Simulation summary

GGA-PBEsol run on rhombohedral Bi2RuAlO6 [R3], at the lattice parameters of Bi2RuFeO6 finished: mean nearest-neighbour (NN) spacing = 2.048 Å, average distance from the Al site to its 6 nearest neighbors = 1.952 Å
PBE+D3(BJ) run on monoclinic TaMo3S5Se3 [Pm], +1.5% [001] uniaxial strain, lateral dimensions fixed finished: mean nearest-neighbour (NN) spacing = 2.443 Å, distance from sulfur to the closest atom in its first coordination shell = 2.407 Å, maximum first-shell bond length around sulfur = 2.439 Å
GGA-PBEsol run on monoclinic SrZrCo4Ge4 [C2/m], under biaxial strain of +2.25% in the (010) plane, other dimensions fixed finished: mean nearest-neighbour (NN) spacing = 2.453 Å, distance from germanium to the closest atom in its first coordination shell = 2.288 Å, maximum first-shell bond length around germanium = 2.662 Å
GGA-PBEsol run on trigonal RuCoPtSi6 [P3m1], +0.75% shear, axes [1-100] and [0001] finished: mean nearest-neighbour (NN) spacing = 2.345 Å, distance from cobalt to the closest atom in its first coordination shell = 2.235 Å, maximum first-shell bond length around cobalt = 2.371 Å
r2SCAN+D3(BJ) run on orthorhombic tantalum ditelluride (TaTe2) [Cmce], at the lattice parameters of ReTe2 finished: mean nearest-neighbour (NN) spacing = 2.737 Å, average distance from the Ta site to its 8 nearest neighbors = 2.968 Å
GGA-PBE run on trigonal NiMoAl10 [P312], under biaxial strain of -1.5% in the (0001) plane, other dimensions fixed finished: mean nearest-neighbour (NN) spacing = 2.731 Å, distance from nickel to the closest atom in its first coordination shell = 2.716 Å, maximum first-shell bond length around nickel = 2.773 Å
GGA-PBE run on Ca2TiSiO6 [Fm-3m], +2.4% uniaxial strain along [001], other dimensions held finished: mean nearest-neighbour (NN) spacing = 1.988 Å, distance from titanium to the closest atom in its first coordination shell = 1.950 Å, maximum first-shell bond length around titanium = 1.994 Å
r²SCAN run on HfZr5C3N3 [Cm], on the lattice of HfTi5C3N3 finished: mean nearest-neighbour (NN) spacing = 2.164 Å, average distance from the Zr site to its 6 nearest neighbors = 2.173 Å
GGA-PBE run on monoclinic HfZr3Se8 [C2/m], +5.4% shear, axes [100] and [010] finished: mean nearest-neighbour (NN) spacing = 2.681 Å, distance from selenium to the closest atom in its first coordination shell = 2.633 Å, maximum first-shell bond length around selenium = 3.246 Å
GGA-PBE run on CoNiSi4 [R-3m], +4.5% uniaxial strain along [0001], other dimensions held finished: mean nearest-neighbour (NN) spacing = 2.351 Å, distance from nickel to the closest atom in its first coordination shell = 2.370 Å, maximum first-shell bond length around nickel = 2.446 Å
GGA-PBEsol run on In2Ga3ScN6 [P3m1], on the lattice of In2Ga3AlN6 finished: mean nearest-neighbour (NN) spacing = 1.959 Å, average distance from the Sc site to its 4 nearest neighbors = 2.031 Å
GGA-PBEsol run on CdAuAlO4 [R3m], on the lattice of ZnAuAlO4 finished: mean nearest-neighbour (NN) spacing = 1.942 Å, average distance from the Cd site to its 4 nearest neighbors = 2.097 Å